Q: What does optB86b-vdW give for CaGa (space group Cmcm)?
A: The magnetic moment is 0.0 μB per atom.